Relaxed structures from a DFT study of the ligand transfer F* + CF3COOH → CF3COO* + HF, which hands CF3COO to a top Li atom (originally bonded to 5 F) on LiF(100)

They can include metastable forms and reference structures, such as a clean host or a free molecule. Learned potentials proposed many of the starting structures, and made any amorphous part.

A slab (C2F78HLi75O2), relaxed in r2SCAN+rVV10 with the first 60 atoms held:
158
Lattice="11.5842 0 0 -5.4514 10.2214 0 0 0 25" pbc="T T F"
F 0 0 6
F 2.726 0.682 6
F 5.452 1.363 6
F 8.177 2.044 6
F -0.681 2.726 6
F 2.045 3.407 6
F 4.77 4.088 6
F 7.496 4.77 6
F -1.363 5.451 6
F 1.363 6.133 6
F 4.089 6.814 6
F 6.814 7.496 6
F -2.044 8.177 6
F 0.682 8.859 6
F 3.407 9.54 6
Li 7.155 0.34 6.057
Li 9.881 1.022 6.057
Li 1.022 1.703 6.057
Li 3.748 2.385 6.057
Li 6.473 3.066 6.057
Li 9.199 3.748 6.058
Li 0.341 4.429 6.057
Li 3.066 5.111 6.057
Li 5.792 5.792 6.057
Li -3.066 6.473 6.057
Li -0.341 7.155 6.058
Li 2.385 7.836 6.057
Li 5.111 8.518 6.057
Li -3.748 9.199 6.057
Li -1.022 9.881 6.058
Li 0 0 7.998
F 7.155 0.341 8.009
Li 2.725 0.681 7.998
F 9.881 1.022 8.008
Li 5.451 1.363 7.999
F 1.023 1.704 8.008
Li 8.177 2.044 7.998
F 3.748 2.385 8.009
Li -0.682 2.725 7.998
F 6.474 3.067 8.008
Li 2.044 3.407 7.998
F 9.2 3.748 8.008
Li 4.77 4.088 7.998
F 0.341 4.429 8.008
Li 7.495 4.77 7.998
F 3.067 5.111 8.009
Li -1.363 5.451 7.998
F 5.793 5.792 8.008
Li 1.363 6.133 7.998
F -3.066 6.474 8.008
Li 4.088 6.814 7.998
F -0.34 7.155 8.008
Li 6.814 7.495 7.998
F 2.385 7.837 8.009
Li -2.045 8.177 7.998
F 5.111 8.518 8.008
Li 0.681 8.858 7.998
F -3.747 9.199 8.008
Li 3.407 9.54 7.998
F -1.022 9.881 8.008
F 0.001 0 9.992
Li 7.158 0.342 9.993
F 2.728 0.682 9.994
Li 9.878 1.024 9.995
F 5.452 1.363 9.996
Li 1.021 1.703 9.992
F 8.173 2.043 9.997
Li 3.749 2.388 9.991
F -0.681 2.725 9.991
Li 6.475 3.068 10
F 2.046 3.406 9.993
Li 9.199 3.746 9.994
F 4.772 4.085 9.997
Li 0.339 4.431 9.99
F 7.494 4.767 9.995
Li 3.071 5.111 9.995
F -1.363 5.453 9.99
Li 5.792 5.79 9.996
F 1.364 6.134 9.992
Li -3.068 6.472 9.992
F 4.089 6.814 9.993
Li -0.34 7.154 9.992
F 6.815 7.496 9.993
Li 2.386 7.835 9.993
F -2.042 8.181 9.992
Li 5.112 8.516 9.993
F 0.682 8.861 9.995
Li -3.75 9.198 9.992
F 3.405 9.541 9.995
Li -1.022 9.881 9.991
Li 11.583 0 11.987
F 7.143 0.343 11.992
Li 2.719 0.678 11.984
F 9.88 1.019 11.976
Li 5.46 1.377 11.972
F 1.023 1.705 11.975
Li 8.169 2.056 12.006
F 3.754 2.377 11.986
Li -0.686 2.726 11.988
F 6.467 3.054 12.007
Li 2.033 3.416 11.976
F 9.203 3.747 11.974
Li 4.787 4.085 12.008
F 0.34 4.431 11.971
Li 7.495 4.766 11.994
F 3.065 5.108 11.976
Li -1.365 5.451 11.987
F 5.79 5.791 11.979
Li 1.364 6.132 11.986
F -3.061 6.481 11.966
Li 4.092 6.811 11.991
F -0.339 7.159 11.975
Li 6.815 7.493 11.99
F 2.386 7.838 11.977
Li -2.049 8.168 11.977
F 5.112 8.518 11.975
Li 0.684 8.854 11.988
F -3.745 9.202 11.976
Li 3.415 9.537 11.984
F -1.017 9.889 11.986
Li 7.207 0.312 13.922
Li 9.887 1.028 13.931
Li 1.006 1.702 13.932
Li 3.67 2.427 13.897
Li 9.209 3.756 13.941
Li 0.338 4.431 13.93
F 7.522 4.809 13.942
Li 3.065 5.12 13.932
Li 5.798 5.796 13.947
Li -3.064 6.475 13.928
Li -0.335 7.141 13.931
Li 2.389 7.826 13.932
Li 5.113 8.515 13.932
Li -3.76 9.198 13.933
Li -1.056 9.814 13.905
F 0 0.003 13.983
F 2.73 0.684 13.986
F 8.188 2.03 13.979
F -0.681 2.726 13.981
F 2.028 3.411 13.978
F 4.745 4.079 13.99
F -1.351 5.454 13.98
F 1.367 6.134 13.983
F 4.09 6.813 13.986
F 6.812 7.505 13.981
F -2.047 8.171 13.978
F 0.681 8.857 13.989
F 3.413 9.532 13.985
F 5.431 1.314 14.119
Li 6.555 3.159 14.114
H 5.188 1.479 15.574
O 6.504 3.318 16.192
O 4.98 1.698 16.545
C 5.708 2.73 16.885
C 5.419 3.164 18.338
F 4.146 3.575 18.442
F 6.214 4.164 18.699
F 5.6 2.145 19.185

A slab (C2F78HLi75O2), relaxed in r2SCAN+rVV10 with the first 60 atoms held:
158
Lattice="11.5842 0 0 -5.4514 10.2214 0 0 0 25" pbc="T T F"
F 0 0 6
F 2.726 0.682 6.001
F 5.452 1.363 6.001
F 8.177 2.044 6.001
F -0.681 2.726 6
F 2.045 3.407 6.001
F 4.77 4.088 6
F 7.496 4.77 6
F -1.363 5.451 6
F 1.363 6.133 6.001
F 4.089 6.814 6
F 6.814 7.496 6
F -2.044 8.177 6
F 0.682 8.859 6
F 3.407 9.54 6
Li 7.155 0.34 6.057
Li 9.881 1.022 6.057
Li 1.022 1.703 6.057
Li 3.748 2.385 6.057
Li 6.473 3.066 6.057
Li 9.199 3.748 6.058
Li 0.341 4.429 6.057
Li 3.066 5.111 6.057
Li 5.792 5.792 6.057
Li -3.066 6.473 6.057
Li -0.341 7.155 6.058
Li 2.385 7.836 6.057
Li 5.111 8.518 6.057
Li -3.748 9.199 6.057
Li -1.022 9.881 6.058
Li 0 0 7.998
F 7.155 0.341 8.009
Li 2.725 0.681 7.998
F 9.881 1.022 8.008
Li 5.451 1.363 7.999
F 1.023 1.704 8.008
Li 8.177 2.044 7.998
F 3.748 2.385 8.009
Li -0.682 2.725 7.998
F 6.474 3.067 8.008
Li 2.044 3.407 7.998
F 9.2 3.748 8.008
Li 4.77 4.088 7.998
F 0.341 4.429 8.008
Li 7.495 4.77 7.998
F 3.067 5.111 8.009
Li -1.363 5.451 7.998
F 5.793 5.792 8.008
Li 1.363 6.133 7.998
F -3.066 6.474 8.008
Li 4.088 6.814 7.998
F -0.34 7.155 8.008
Li 6.814 7.495 7.998
F 2.385 7.837 8.009
Li -2.045 8.177 7.998
F 5.111 8.518 8.008
Li 0.681 8.858 7.998
F -3.747 9.199 8.008
Li 3.407 9.54 7.998
F -1.022 9.881 8.008
Li 7.154 0.341 9.995
F 2.727 0.683 9.994
Li 9.881 1.022 9.992
F 5.451 1.368 9.999
Li 1.021 1.703 9.991
F 8.174 2.047 9.996
Li 3.749 2.384 9.994
F -0.679 2.727 9.99
Li 6.475 3.066 10
F 2.049 3.408 9.994
Li 9.2 3.749 9.995
F 4.771 4.088 9.998
Li 0.341 4.429 9.992
F 7.492 4.769 9.998
Li 3.068 5.112 9.993
F -1.362 5.453 9.992
Li 5.794 5.792 9.995
F 1.365 6.132 9.993
Li -3.067 6.472 9.995
F 4.089 6.812 9.995
Li -0.342 7.157 9.992
F 6.812 7.491 9.993
Li 2.384 7.838 9.993
F -2.046 8.177 9.991
Li 5.11 8.518 9.992
F 0.68 8.859 9.992
Li -3.749 9.195 9.99
F 3.407 9.539 9.99
Li -1.02 9.88 9.997
F -5.45 10.219 9.989
F 7.155 0.339 11.973
Li 2.719 0.663 11.976
F 9.888 1.019 11.965
Li 5.458 1.366 12.004
F 1.024 1.704 11.972
Li 8.179 2.046 11.988
F 3.75 2.395 11.992
Li -0.681 2.725 11.984
F 6.463 3.077 12.013
Li 2.041 3.407 11.986
F 9.205 3.752 11.972
Li 4.78 4.083 11.979
F 0.346 4.432 11.974
Li 7.498 4.766 12.001
F 3.077 5.108 11.987
Li -1.363 5.452 11.987
F 5.784 5.784 11.996
Li 1.355 6.141 11.981
F -3.067 6.475 11.976
Li 4.089 6.822 11.99
F -0.341 7.156 11.976
Li 6.817 7.497 11.987
F 2.383 7.835 11.975
Li -2.044 8.176 11.989
F 5.11 8.515 11.974
Li 0.677 8.863 11.991
F -3.753 9.193 11.97
Li 3.407 9.543 11.984
F -1.027 9.877 11.979
Li 6.131 10.22 11.984
Li 7.17 0.337 13.931
Li 9.882 1.022 13.927
Li 1.002 1.695 13.931
F 8.214 2.032 13.941
Li 3.666 2.281 13.912
Li 9.221 3.749 13.937
Li 0.339 4.426 13.93
Li 3.021 5.157 13.909
Li 5.818 5.838 13.944
Li -3.053 6.473 13.935
Li -0.34 7.155 13.935
Li 2.382 7.853 13.933
Li 5.103 8.53 13.93
Li -3.755 9.194 13.932
F 11.576 -0.001 13.98
F 2.698 0.659 13.961
F 5.432 1.344 13.968
F -0.67 2.727 13.979
F 2.054 3.409 13.981
F 7.511 4.787 13.979
F -1.353 5.45 13.984
F 1.36 6.137 13.983
F 4.083 6.827 13.988
F 6.814 7.504 13.987
F -2.045 8.169 13.987
F 0.684 8.858 13.989
F 3.407 9.54 13.978
Li -1.029 9.853 13.961
Li 6.598 3.065 14.055
F 4.748 4.153 14.139
H 4.457 3.549 15.527
O 6.505 2.653 16.211
O 4.257 2.793 16.168
F 4.353 0.084 16.442
C 5.407 2.22 16.45
C 5.199 0.858 17.149
F 6.353 0.211 17.262
F 4.677 1.026 18.369

A slab (C2F78HLi75O2), relaxed in r2SCAN+rVV10 with the first 60 atoms held:
158
Lattice="11.5842 0 0 -5.4514 10.2214 0 0 0 25" pbc="T T F"
F 0 0 6
F 2.726 0.682 6.001
F 5.452 1.363 6.001
F 8.177 2.044 6.001
F -0.681 2.726 6
F 2.045 3.407 6.001
F 4.77 4.088 6
F 7.496 4.77 6
F -1.363 5.451 6
F 1.363 6.133 6.001
F 4.089 6.814 6
F 6.814 7.496 6
F -2.044 8.177 6
F 0.682 8.859 6
F 3.407 9.54 6
Li 7.155 0.34 6.057
Li 9.881 1.022 6.057
Li 1.022 1.703 6.057
Li 3.748 2.385 6.057
Li 6.473 3.066 6.057
Li 9.199 3.748 6.058
Li 0.341 4.429 6.057
Li 3.066 5.111 6.057
Li 5.792 5.792 6.057
Li -3.066 6.473 6.057
Li -0.341 7.155 6.058
Li 2.385 7.836 6.057
Li 5.111 8.518 6.057
Li -3.748 9.199 6.057
Li -1.022 9.881 6.058
Li 0 0 7.998
F 7.155 0.341 8.009
Li 2.725 0.681 7.998
F 9.881 1.022 8.008
Li 5.451 1.363 7.999
F 1.023 1.704 8.008
Li 8.177 2.044 7.998
F 3.748 2.385 8.009
Li -0.682 2.725 7.998
F 6.474 3.067 8.008
Li 2.044 3.407 7.998
F 9.2 3.748 8.008
Li 4.77 4.088 7.998
F 0.341 4.429 8.008
Li 7.495 4.77 7.998
F 3.067 5.111 8.009
Li -1.363 5.451 7.998
F 5.793 5.792 8.008
Li 1.363 6.133 7.998
F -3.066 6.474 8.008
Li 4.088 6.814 7.998
F -0.34 7.155 8.008
Li 6.814 7.495 7.998
F 2.385 7.837 8.009
Li -2.045 8.177 7.998
F 5.111 8.518 8.008
Li 0.681 8.858 7.998
F -3.747 9.199 8.008
Li 3.407 9.54 7.998
F -1.022 9.881 8.008
Li 7.156 0.344 9.993
F 2.723 0.676 9.993
Li 9.88 1.024 9.995
F 5.453 1.364 9.996
Li 1.022 1.703 9.993
F 8.176 2.045 9.993
Li 3.748 2.382 9.991
F -0.682 2.725 9.991
Li 6.476 3.065 9.998
F 2.046 3.405 9.989
Li 9.198 3.745 9.993
F 4.773 4.09 9.994
Li 0.343 4.428 9.989
F 7.496 4.773 9.996
Li 3.066 5.109 9.991
F -1.366 5.453 9.992
Li 5.793 5.789 9.993
F 1.364 6.134 9.989
Li -3.064 6.473 9.993
F 4.093 6.816 9.994
Li -0.34 7.156 9.99
F 6.815 7.496 9.995
Li 2.384 7.838 9.99
F -2.048 8.177 9.993
Li 5.111 8.521 9.992
F 0.682 8.861 9.989
Li -3.747 9.201 9.993
F 3.411 9.54 9.994
Li -1.021 9.882 9.992
F -5.45 10.218 9.995
Li 0.001 0.005 11.995
F 7.156 0.342 11.975
Li 2.727 0.683 11.992
F 9.882 1.021 11.978
Li 5.454 1.366 11.991
F 1.021 1.698 11.977
Li 8.172 2.049 11.998
F 3.743 2.379 11.971
Li -0.682 2.725 11.99
F 6.475 3.07 11.988
Li 2.045 3.405 11.986
F 9.199 3.75 11.978
Li 4.766 4.072 11.98
F 0.346 4.425 11.966
Li 7.496 4.763 12.005
F 3.065 5.112 11.968
Li -1.354 5.446 11.979
F 5.8 5.805 11.992
Li 1.365 6.132 11.981
F -3.077 6.485 11.991
Li 4.078 6.819 11.982
F -0.339 7.158 11.967
Li 6.816 7.494 11.967
F 2.386 7.842 11.968
Li -2.037 8.185 11.986
F 5.127 8.513 11.992
Li 0.684 8.863 11.984
F -3.756 9.185 11.998
Li 3.404 9.546 11.987
F -1.025 9.88 11.972
Li 7.156 0.341 13.939
Li 9.877 1.03 13.939
Li 1.02 1.712 13.935
Li 3.747 2.385 13.943
F 4.75 4.075 13.945
Li 0.344 4.429 13.924
Li 3.048 5.104 13.933
F -1.337 5.452 13.948
Li 5.681 5.731 13.914
Li -2.989 6.486 13.921
Li -0.321 7.158 13.922
Li 2.382 7.836 13.925
Li 5.081 8.544 13.932
Li -3.731 9.229 13.95
Li -1.011 9.883 13.931
F 2.724 0.684 13.989
F 5.449 1.351 13.976
F 8.178 2.045 13.985
F -0.678 2.723 13.985
Li 6.457 3.033 13.995
F 2.038 3.407 13.981
Li 9.217 3.732 13.955
F 7.508 4.786 13.996
F 1.367 6.134 13.976
F 4.079 6.827 13.954
F -2.033 8.185 13.977
F 0.687 8.856 13.98
F 3.406 9.544 13.986
F 6.132 10.22 13.994
F 6.829 7.51 14.17
H 6.576 6.689 15.661
O 6.053 5.959 16.084
F -2.888 6.358 16.159
F 9.063 4.218 16.328
C 6.787 4.914 16.45
O 6.349 3.821 16.654
C 8.277 5.211 16.744
F 8.447 5.354 18.06

A slab (C2F77Li75O2), relaxed in r2SCAN+rVV10 with the first 60 atoms held:
156
Lattice="11.5842 0 0 -5.4514 10.2214 0 0 0 25" pbc="T T F"
F 0 0 6
F 2.726 0.682 6.001
F 5.452 1.363 6.001
F 8.177 2.044 6.001
F -0.681 2.726 6
F 2.045 3.407 6.001
F 4.77 4.088 6
F 7.496 4.77 6
F -1.363 5.451 6
F 1.363 6.133 6.001
F 4.089 6.814 6
F 6.814 7.496 6
F -2.044 8.177 6
F 0.682 8.859 6
F 3.407 9.54 6
Li 7.155 0.34 6.057
Li 9.881 1.022 6.057
Li 1.022 1.703 6.057
Li 3.748 2.385 6.057
Li 6.473 3.066 6.057
Li 9.199 3.748 6.058
Li 0.341 4.429 6.057
Li 3.066 5.111 6.057
Li 5.792 5.792 6.057
Li -3.066 6.473 6.057
Li -0.341 7.155 6.058
Li 2.385 7.836 6.057
Li 5.111 8.518 6.057
Li -3.748 9.199 6.057
Li -1.022 9.881 6.058
Li 0 0 7.998
F 7.155 0.341 8.009
Li 2.725 0.681 7.998
F 9.881 1.022 8.008
Li 5.451 1.363 7.999
F 1.023 1.704 8.008
Li 8.177 2.044 7.998
F 3.748 2.385 8.009
Li -0.682 2.725 7.998
F 6.474 3.067 8.008
Li 2.044 3.407 7.998
F 9.2 3.748 8.008
Li 4.77 4.088 7.998
F 0.341 4.429 8.008
Li 7.495 4.77 7.998
F 3.067 5.111 8.009
Li -1.363 5.451 7.998
F 5.793 5.792 8.008
Li 1.363 6.133 7.998
F -3.066 6.474 8.008
Li 4.088 6.814 7.998
F -0.34 7.155 8.008
Li 6.814 7.495 7.998
F 2.385 7.837 8.009
Li -2.045 8.177 7.998
F 5.111 8.518 8.008
Li 0.681 8.858 7.998
F -3.747 9.199 8.008
Li 3.407 9.54 7.998
F -1.022 9.881 8.008
Li 7.157 0.343 9.994
F 2.724 0.683 9.99
Li 9.881 1.022 9.995
F 5.451 1.364 9.99
Li 1.023 1.704 9.996
F 8.178 2.043 9.99
Li 3.748 2.386 9.997
F -0.68 2.723 9.989
Li 6.47 3.066 9.996
F 2.047 3.412 9.997
Li 9.203 3.745 9.99
F 4.768 4.096 9.999
Li 0.341 4.429 9.996
F 7.493 4.772 9.993
Li 3.062 5.102 9.997
F -1.361 5.451 9.988
Li 5.798 5.788 9.99
F 1.37 6.134 9.998
Li -3.065 6.476 9.994
F 4.089 6.814 9.99
Li -0.34 7.153 9.994
F 6.808 7.495 9.998
Li 2.379 7.84 9.99
F -2.045 8.178 9.989
Li 5.114 8.523 9.996
F 0.686 8.857 9.994
Li -3.747 9.201 9.995
F 3.41 9.533 9.999
Li -1.025 9.884 9.992
F 6.129 10.214 9.998
Li 4.082 6.801 11.911
Li 0.002 0.003 11.993
F 7.153 0.339 11.972
Li 2.724 0.685 11.99
F 9.882 1.019 11.975
Li 5.45 1.367 11.987
F 1.02 1.701 11.97
Li 8.177 2.044 11.986
F 3.746 2.387 11.978
Li -0.679 2.724 11.988
F 6.477 3.07 11.971
Li 2.044 3.408 11.998
F 9.203 3.745 11.966
Li 4.754 4.092 12.015
F 0.34 4.427 11.973
Li 7.513 4.76 11.974
F 3.076 5.129 12.016
Li -1.359 5.451 11.983
F 5.775 5.808 11.999
Li 1.368 6.121 12.006
F -3.064 6.47 11.968
F -0.341 7.161 11.967
Li 6.818 7.505 12.001
F 2.409 7.827 12.003
Li -2.044 8.179 11.984
F 5.095 8.492 12.022
Li 0.669 8.867 11.979
F -3.749 9.201 11.973
Li 3.413 9.543 12.004
F -1.023 9.884 11.969
Li 7.155 0.359 13.935
Li 9.872 1.041 13.936
Li 1.019 1.699 13.938
Li 3.756 2.372 13.945
Li 6.475 3.054 13.934
Li 9.202 3.747 13.929
Li 0.315 4.428 13.94
Li 5.915 5.738 13.905
Li -3.043 6.482 13.933
Li -0.354 7.149 13.928
Li 2.291 7.89 13.919
Li -3.725 9.2 13.936
Li -1.023 9.884 13.931
F 0.013 0.023 13.98
F 2.735 0.674 13.981
F 5.454 1.362 13.98
F 8.174 2.05 13.979
F -0.695 2.729 13.979
F 2.016 3.367 13.976
F 4.795 4.086 13.971
F 7.521 4.761 13.972
F -1.367 5.452 13.975
F 1.333 6.15 13.955
F 6.852 7.492 13.966
F -2.034 8.178 13.976
Li 5.166 8.612 14.022
F 0.668 8.872 13.979
F 3.387 9.561 13.98
Li 2.956 4.98 14.121
O 4.143 6.884 14.451
C 4.004 6.504 15.671
O 3.314 5.584 16.078
F 5.161 8.525 16.266
C 4.888 7.267 16.691
F 6.067 6.626 16.813
F 4.333 7.356 17.892

A slab (C2F78HLi75O2), relaxed in r2SCAN+rVV10 with the first 60 atoms held:
158
Lattice="11.5842 0 0 -5.4514 10.2214 0 0 0 25" pbc="T T F"
F 0 0 6
F 2.726 0.682 6
F 5.452 1.363 6
F 8.177 2.044 6
F -0.681 2.726 6
F 2.045 3.407 6
F 4.77 4.088 6
F 7.496 4.77 6
F -1.363 5.451 6
F 1.363 6.133 6
F 4.089 6.814 6
F 6.814 7.496 6
F -2.044 8.177 6
F 0.682 8.859 6
F 3.407 9.54 6
Li 7.155 0.34 6.057
Li 9.881 1.022 6.057
Li 1.022 1.703 6.057
Li 3.748 2.385 6.057
Li 6.473 3.066 6.057
Li 9.199 3.748 6.058
Li 0.341 4.429 6.057
Li 3.066 5.111 6.057
Li 5.792 5.792 6.057
Li -3.066 6.473 6.057
Li -0.341 7.155 6.058
Li 2.385 7.836 6.057
Li 5.111 8.518 6.057
Li -3.748 9.199 6.057
Li -1.022 9.881 6.058
Li 0 0 7.998
F 7.155 0.341 8.009
Li 2.725 0.681 7.998
F 9.881 1.022 8.008
Li 5.451 1.363 7.999
F 1.023 1.704 8.008
Li 8.177 2.044 7.998
F 3.748 2.385 8.009
Li -0.682 2.725 7.998
F 6.474 3.067 8.008
Li 2.044 3.407 7.998
F 9.2 3.748 8.008
Li 4.77 4.088 7.998
F 0.341 4.429 8.008
Li 7.495 4.77 7.998
F 3.067 5.111 8.009
Li -1.363 5.451 7.998
F 5.793 5.792 8.008
Li 1.363 6.133 7.998
F -3.066 6.474 8.008
Li 4.088 6.814 7.998
F -0.34 7.155 8.008
Li 6.814 7.495 7.998
F 2.385 7.837 8.009
Li -2.045 8.177 7.998
F 5.111 8.518 8.008
Li 0.681 8.858 7.998
F -3.747 9.199 8.008
Li 3.407 9.54 7.998
F -1.022 9.881 8.008
Li 7.152 0.342 9.991
F 2.724 0.678 9.996
Li 9.885 1.022 9.996
F 5.452 1.364 9.99
Li 1.022 1.702 9.996
F 8.178 2.045 9.992
Li 3.747 2.383 9.993
F -0.681 2.725 9.992
Li 6.474 3.066 9.992
F 2.044 3.407 9.991
Li 9.2 3.747 9.993
F 4.772 4.092 9.992
Li 0.342 4.428 9.993
F 7.496 4.773 9.994
Li 3.065 5.11 9.992
F -1.365 5.452 9.995
Li 5.793 5.793 9.992
F 1.363 6.133 9.992
Li -3.065 6.475 9.994
F 4.091 6.815 9.994
Li -0.343 7.157 9.996
F 6.815 7.496 9.995
Li 2.383 7.836 9.992
F -2.048 8.176 9.997
Li 5.111 8.52 9.992
F 0.681 8.858 9.991
Li -3.746 9.201 10.001
F 3.409 9.539 9.993
Li -1.023 9.879 9.996
F -5.45 10.218 9.998
F 7.154 0.343 11.971
Li 2.724 0.677 11.994
F 9.879 1.02 11.976
Li 5.449 1.362 11.988
F 1.02 1.703 11.979
Li 8.178 2.044 11.986
F 3.752 2.392 11.966
Li -0.678 2.722 11.991
F 6.475 3.07 11.975
Li 2.044 3.403 11.99
F 9.2 3.749 11.977
Li 4.764 4.08 11.978
F 0.342 4.429 11.975
Li 7.498 4.765 11.988
F 3.069 5.113 11.976
Li -1.355 5.448 11.984
F 5.798 5.8 11.985
Li 1.362 6.133 11.987
F -3.078 6.476 11.992
Li 4.083 6.811 11.986
F -0.341 7.152 11.975
Li 6.823 7.509 11.973
F 2.386 7.837 11.976
Li -2.053 8.189 12.007
F 5.116 8.51 11.986
Li 0.677 8.859 11.988
F -3.755 9.187 12.007
Li 3.396 9.548 11.976
F -1.018 9.88 11.975
Li -5.434 10.218 12.009
Li 7.152 0.341 13.93
F 2.752 0.72 13.943
Li 9.878 1.033 13.931
Li 1.028 1.708 13.947
Li 3.75 2.387 13.929
Li 6.479 3.052 13.932
Li 9.203 3.738 13.932
Li 0.343 4.427 13.933
Li 3.054 5.109 13.934
Li 5.758 5.725 13.906
Li -3.014 6.446 13.922
Li -0.334 7.161 13.931
Li 2.371 7.834 13.934
Li 5.033 8.561 13.897
Li -1.013 9.888 13.942
F 5.463 1.365 13.98
F 8.18 2.045 13.983
F -0.68 2.724 13.986
F 2.042 3.417 13.983
F 4.767 4.083 13.979
F 7.496 4.768 13.989
F -1.357 5.443 13.985
F 1.363 6.136 13.983
F 4.094 6.818 13.985
F -2.032 8.162 13.979
F 0.682 8.859 13.982
F 3.392 9.544 13.978
F 6.108 10.212 13.989
F 6.794 7.446 14.117
Li -3.667 9.29 14.116
H 6.536 7.618 15.572
O -3.717 9.443 16.196
O 6.322 7.842 16.54
C -4.523 8.865 16.886
C -4.81 9.296 18.339
F 5.498 9.695 18.453
F 1.43 0.081 18.698
F 6.97 8.277 19.184

A slab (C2F78HLi75O2), relaxed in r2SCAN+rVV10 with the first 60 atoms held:
158
Lattice="11.5842 0 0 -5.4514 10.2214 0 0 0 25" pbc="T T F"
F 0 0 6
F 2.726 0.682 6.001
F 5.452 1.363 6.001
F 8.177 2.044 6.001
F -0.681 2.726 6
F 2.045 3.407 6.001
F 4.77 4.088 6
F 7.496 4.77 6
F -1.363 5.451 6
F 1.363 6.133 6.001
F 4.089 6.814 6
F 6.814 7.496 6
F -2.044 8.177 6
F 0.682 8.859 6
F 3.407 9.54 6
Li 7.155 0.34 6.057
Li 9.881 1.022 6.057
Li 1.022 1.703 6.057
Li 3.748 2.385 6.057
Li 6.473 3.066 6.057
Li 9.199 3.748 6.058
Li 0.341 4.429 6.057
Li 3.066 5.111 6.057
Li 5.792 5.792 6.057
Li -3.066 6.473 6.057
Li -0.341 7.155 6.058
Li 2.385 7.836 6.057
Li 5.111 8.518 6.057
Li -3.748 9.199 6.057
Li -1.022 9.881 6.058
Li 0 0 7.998
F 7.155 0.341 8.009
Li 2.725 0.681 7.998
F 9.881 1.022 8.008
Li 5.451 1.363 7.999
F 1.023 1.704 8.008
Li 8.177 2.044 7.998
F 3.748 2.385 8.009
Li -0.682 2.725 7.998
F 6.474 3.067 8.008
Li 2.044 3.407 7.998
F 9.2 3.748 8.008
Li 4.77 4.088 7.998
F 0.341 4.429 8.008
Li 7.495 4.77 7.998
F 3.067 5.111 8.009
Li -1.363 5.451 7.998
F 5.793 5.792 8.008
Li 1.363 6.133 7.998
F -3.066 6.474 8.008
Li 4.088 6.814 7.998
F -0.34 7.155 8.008
Li 6.814 7.495 7.998
F 2.385 7.837 8.009
Li -2.045 8.177 7.998
F 5.111 8.518 8.008
Li 0.681 8.858 7.998
F -3.747 9.199 8.008
Li 3.407 9.54 7.998
F -1.022 9.881 8.008
Li 7.155 0.343 9.992
F 2.725 0.682 9.989
Li 9.881 1.023 9.992
F 5.452 1.364 9.99
Li 1.023 1.705 9.992
F 8.178 2.045 9.991
Li 3.749 2.386 9.995
F -0.681 2.725 9.991
Li 6.473 3.068 9.995
F 2.047 3.411 9.996
Li 9.201 3.748 9.994
F 4.769 4.093 9.998
Li 0.341 4.43 9.996
F 7.494 4.772 9.995
Li 3.066 5.11 10
F -1.362 5.452 9.993
Li 5.793 5.79 9.996
F 1.367 6.134 9.999
Li -3.065 6.473 9.993
F 4.088 6.813 9.998
Li -0.34 7.152 9.997
F 6.812 7.493 9.995
Li 2.384 7.836 9.994
F -2.045 8.176 9.992
Li 5.111 8.517 9.993
F 0.683 8.857 9.994
Li -3.747 9.198 9.992
F 3.408 9.537 9.994
Li -1.025 9.883 9.99
F 6.131 10.217 9.991
Li 0.006 0.007 11.979
F 7.155 0.342 11.973
Li 2.725 0.683 11.985
F 9.88 1.019 11.975
Li 5.45 1.366 11.985
F 1.019 1.696 11.966
Li 8.178 2.047 11.987
F 3.751 2.382 11.972
Li -0.68 2.726 11.988
F 6.477 3.068 11.975
Li 2.046 3.407 11.989
F 9.2 3.748 11.976
Li 4.764 4.089 12.002
F 0.339 4.43 11.975
Li 7.502 4.766 11.988
F 3.077 5.123 12.012
Li -1.358 5.453 11.992
F 5.786 5.801 11.995
Li 1.367 6.126 12.005
F -3.066 6.471 11.977
Li 4.083 6.804 11.978
F -0.342 7.158 11.979
Li 6.822 7.493 11.989
F 2.395 7.836 11.992
Li -2.043 8.176 11.987
F 5.108 8.508 11.986
Li 0.664 8.865 11.975
F -3.75 9.197 11.974
Li 3.407 9.545 11.986
F -1.027 9.883 11.969
Li 7.147 0.36 13.932
Li 9.877 1.031 13.932
Li 1.023 1.7 13.928
Li 3.749 2.366 13.937
Li 6.473 3.06 13.933
F 2.029 3.371 13.941
Li 9.203 3.748 13.937
Li 0.334 4.415 13.934
Li 5.838 5.765 13.941
Li -3.056 6.475 13.933
Li 2.283 7.915 13.911
Li 5.158 8.568 13.908
Li -3.731 9.2 13.931
Li -1.026 9.882 13.931
F 0.004 0.004 13.981
F 2.729 0.672 13.98
F 5.451 1.364 13.98
F 8.176 2.043 13.984
F -0.688 2.722 13.981
F 4.785 4.078 13.978
F 7.504 4.769 13.988
F -1.363 5.449 13.989
F 1.348 6.155 13.973
Li -0.362 7.159 13.957
F 6.826 7.5 13.988
F -2.046 8.176 13.983
F 0.661 8.883 13.963
F 3.408 9.534 13.981
Li 3.058 4.987 14.065
F 4.151 6.84 14.134
H 3.57 7.116 15.515
O 2.669 5.071 16.208
O 2.847 7.317 16.196
C 2.276 6.172 16.497
F 0.139 7.2 16.583
C 0.964 6.394 17.281
F 0.339 5.241 17.488
F 1.203 6.973 18.463
